Task: estimate the GW (G0W0@PBE) result for trigonal InAlN<sub>2</sub> (space group P3m1).
Answer: theoretical band-gap energy 1.9 eV
Experimentally, Al0.5In0.5N (alloy, wurtzite, P63mc) has an optical gap of 2.56 eV (film, sputtered on sapphire, degenerate n-type 10^20-10^21 cm-3, Burstein-Moss shifted).